Formula; Symmetry; Case; Method; Remark; Result
CH2CHOH adsorbed on Cu(111); -; -; optB88-vdW//rev-vdW-DF2; the same calculation in rev-vdW-DF2 missed its lab check; "adsorption energy (negative if bound) -0.52 eV; formation energy (against CH4(g), H2O(g) and H2(g)) 2.39 eV"
gaseous Ta2I10 in the saturated vapor over solid Ta2I10; -; hypothetical molecular crystal built by substitution in the Nb analogue's structure, P-1, 1 f.u. in the primitive cell; r2SCAN-D4//rev-vdW-DF2; "the same calculation in rev-vdW-DF2 missed its lab check on differences between like compounds; melting and decomposition are ignored; the crystal's vibrations may need more k-points"; mole fraction (at the temperature where the vapor pressure is 1 Torr) 1.7e-06
ZnMe2 adsorbed on hydroxylated bixbyite In2O3(111), with 3.4 bridging OH per nm²; -; coverage 0.56 per nm², intact; ωB97M-V//r2SCAN+rVV10; "not checked against measurements; at best metastable, as a reacted form is lower in r2SCAN+rVV10"; adsorption energy (negative if bound) -1.02 eV
TaCl5 on clean α-Al2O3(0001); -; adsorbed as the whole molecule, 0.73 per square nanometre; r2SCAN+rVV10; -; "deformation energy of the surface 2.88 eV; deformation energy of the adsorbate 5.43 eV; interaction energy of the deformed adsorbate and surface -11.29 eV; nonlocal dispersion term of the adsorption energy -0.69 eV; zero-point energy change on adsorption 0.05 eV; highest harmonic wavenumber of the adsorbate 442 cm-1"
bare NiSi(010), in the setting Pnma, whose b is the shortest axis; -; Cl atom (bonded to Si of the surface) of reacted BCl3 (split into BCl2 (on Ni and Si) and Cl (on Si)), coverage 0.89 per nm²; r2SCAN on r2SCAN+rVV10 geometries; "the thin slab distorts; the surface is metastable, as it has a lower form; other products may be lower"; "Bader charge of Cl (ground state) -0.75 e; Bader charge of Cl (with the core hole, counting its charge) -0.08 e; adsorbate's gain of Bader electrons with the core hole (which overstates the charge transfer) 0.43"
the gas-phase dissociative electron attachment e⁻ + RuMeCl → RuMe⁻ + Cl; -; -; r2SCAN-D4//ωB97X-D3(BJ); "not checked against measurements; a ground state's spin is unsure"; thermochemical threshold energy at 0 K 3.05 eV
loss of I from Al(CH3CH(CH2)CH3)I* to form Al(CH3CH(CH2)CH3)* and I* on the mixed Al/Sc termination of Al3Sc(111); -; -; rev-vdW-DF2; this method puts whole depositions too far uphill; reaction energy (each species adsorbed separately) -0.07 eV
Ru(0001) (clean surface); -; "reaction Ru(tmm)(CO)3 → Ru(tmm)(CO)2* + CO* (Ru(tmm)(CO)3 = tricarbonyl(trimethylenemethane)ruthenium) at a full inhibitor layer of 1-hexyne (bound by BuCCH → C6H9* + ½ H2; 6.3 per nm²), less one molecule per cell,, 1.57 nm² supercell, gas pressure 10 Pa"; transition-state theory on r2SCAN+rVV10; "not checked against measurements; from a constrained structure, not a true saddle; other bonds change too; the final products' energy is unknown; the top may be a constrained point on the way into the layer; with estimated vibrations"; "log10 of the net rate per site in s⁻¹, ignoring competing reactions (150 °C) -36.0; log10 of the net rate per site in s⁻¹, ignoring competing reactions (250 °C) -29.3; log10 of the net rate per site in s⁻¹, ignoring competing reactions (350 °C) -24.8"
alpha-quartz SiO2; P3221; Ge on Si's site next to a vacancy of O, charge +1, spin 1/2, about C1 symmetry, nucleus: O with 1 Si at 1.61 Å and 1 Ge at 1.75 Å, 1.75 Å from the atom with the most spin, the 3rd highest in isotropic coupling's size of 3 such; DD-PBE0 on HSE06 geometries; this charge is never the stable one; "isotropic ¹⁷O hyperfine coupling a -44.6 MHz; axial ¹⁷O hyperfine coupling b (A∥ = a + 2b) -20.9 MHz; quadrupole coupling eQVzz/h of ¹⁷O -6.15 MHz; net spin on the atom (in its Voronoi cell) 0.114 electrons"
aluminium nitride (AlN); P63mc; hexagonal wurtzite, hydrostatic pressure held at 4 GPa, stretched along [2-1-10], other stresses kept at their hydrostatic values, stress and strain zeroed after pressurization; DFT (r2SCAN); -; "transverse strain (perpendicular to the load and to [0001], at 1% tensile strain) -0.3 %; transverse strain (perpendicular to the load and to [0001], at 2.5% tensile strain) -0.8 %; transverse strain (perpendicular to the load and to [0001], at 5% tensile strain) -1.6 %; transverse strain (perpendicular to the load and to [0001], at 7.5% tensile strain) -2.5 %; transverse strain (perpendicular to the load and to [0001], at 10% tensile strain) -3.5 %; transverse strain (perpendicular to the load and to [0001], at 12.5% tensile strain) -4.5 %"
layer of C adatoms on the (111) surface of Ni; -; periodic surface cell of 0.85 square nanometres; optB88-vdW//rev-vdW-DF2; "not checked against measurements; the surface itself rearranges; lies above a mixture of thinner and denser layers in rev-vdW-DF2"; mean formation energy per adsorbate (7.1 per nm², against CH4(g) and H2(g)) 1.64 eV
first transition state in the aqueous cleavage of the Si-O bond of Si(OH)2F-OSi(OH)3 (a cluster model of SiO2) by HF with acetic acid; -; "3 further explicit waters, etchant at 1 mol/L, its parts already together, associative path; at this point: Si-F forms"; B3LYP-D4/C-PCM; -; "Si-O distance (bond to the leaving group) 1.635 Å; magnitude of the imaginary frequency 184 cm-1; Si-F distance (forming bond) 2.216 Å; angle between the forming bond and the bond to the leaving group 85 degrees"
parallel bilayer of CdI2-type CaCl2 on InSe in AbbA BcA stacking; -; sites labeled bottom to top, uppercase for anions and lowercase for cations, strained to the same lattice parameter; DFT-LDA; not checked against measurements; "valence band maximum relative to the vacuum above -6.010 eV; conduction band minimum relative to the vacuum above -4.347 eV"
gaseous Mg(SH)2⁺; -; doublet, cation of: bis(sulfanyl)magnesium; ωB97X-D3(BJ); -; "Hirshfeld charge on the Mg atom 0.91 e; Hirshfeld charge on each sulfanyl ligand 0.05 e; Hirshfeld spin population on the Mg atom 0.00; Hirshfeld spin population on each sulfanyl ligand 0.50"
tantalum(IV) carbide (TaC); Fm-3m; bound H–vacancy pair, with the vacancy on the Ta site,, Ta vacancy creation plus H insertion beside 1 C, chemical potentials set by H2 gas and pure tantalum; r2SCAN+rVV10 on rescaled r2SCAN geometries; not checked against measurements; "solution energy (without zero-point energy) 3.86 eV; solution energy (with zero-point energy from r2SCAN) 3.97 eV"
TaCl adsorbed on the N termination of epsilon-TaN(10-11); -; -; rev-vdW-DF2; -; "shortest bond from adsorbate Ta to surface N 2.00 Å; shortest bond from adsorbate Ta to surface Ta 2.84 Å; Ta-Cl bond length within the adsorbate 2.31 Å"
the asymmetric 40.5° grain boundary (5 -14 3)/(-5 -13 6) (Σ23) in fcc Ag; -; -; LAK + Landauer transport; the same calculation in r2SCAN missed its lab check; "specific resistance 0.185 fΩ m²; mean electron reflection probability 13.9 %; Landauer conductance per area 0.7517 ×10¹⁵ S/m²"
gaseous MoH(CO)4⁻; -; singlet, anion of: tetracarbonylhydridomolybdenum; ωB97X-D3(BJ); -; largest C-Mo-H angle 137 degrees
Σ11 (332)[1-10] symmetric tilt grain boundary in rock-salt MgO; -; -; DFT (r2SCAN); not checked against measurements; work of separation 3.84 J/m²
amorphous indium gallium zinc oxide with an atomic ratio of In:Ga:Zn = 1:4:1; -; "O atom (neighbours Ga at 1.81 Å (which has 3 O), Ga at 1.92 Å (6 O), Ga at 1.94 Å (5 O); 3.24 Å from the defect) at an O vacancy (charge +1; the missing O was bonded to 1 In, 2 Ga and 1 Zn; nearest metals Ga at 1.7 Å, Zn at 2.0 Å, Ga at 2.3 Å, In at 2.4 Å and Ga at 3.5 Å)"; LAK on r2SCAN geometries; "a learned potential made the glass; this form is never the stable one in HSE06"; "net s spin on the atom (in its PAW sphere) 0.003 electrons; net p spin on the atom (in its PAW sphere) 0.046 electrons"
monoclinic ZrO2; P21/c; In on Zr's site, charge -1; DFT (r2SCAN); -; "distance from In to O (the nearest O) 2.11 Å; stretching force constant between In and O (the nearest O) 6.7 eV/Å²; distance from In to O (the 2nd nearest O) 2.13 Å; stretching force constant between In and O (the 2nd nearest O) 5.5 eV/Å²; distance from In to O (the 3rd nearest O) 2.18 Å; stretching force constant between In and O (the 3rd nearest O) 3.8 eV/Å²"
amorphous Si3N4 with one added Co atom; -; charge q = +1, E_F − E_VBM = E_g/2, mean of the per-cell minimum-energy sites; DFT (r2SCAN); "not checked against measurements; a learned potential made the glass; the guest binds to a flaw of the glass in some cells"; "solution energy (against bulk Co) 1.49 eV; solution energy (against a free Co atom) -3.14 eV"
CuZrGeAs; P4/nmm; r²SCAN geometry; PBEsol + Boltzmann transport with a constant mean free path; "the same calculation in r2SCAN missed its lab check; a component's sign depends on the scattering that is assumed; so anisotropic that a polycrystal's value can lie far from the mean"; "ordinary weak-field Hall coefficient at 295 K (negative if electron-like) (field along a) -18.1 ×10⁻¹⁰ m³/C; ordinary weak-field Hall coefficient at 295 K (negative if electron-like) (field along c) -2.67 ×10⁻¹⁰ m³/C; ordinary weak-field Hall coefficient at 295 K (negative if electron-like) (averaged over directions) -13.0 ×10⁻¹⁰ m³/C"
gas-phase reaction SiH3N(C(CH3)(NCH3))(CH3) → SiH3N(C(CH3)(N))(CH3) + CH3; -; -; a collision-limit estimate on PBE0-D3(BJ) with Lindemann falloff; not checked against measurements; log10 of an upper bound on the rate constant in s⁻¹ (300 °C, in 100 Pa of N2) -10.9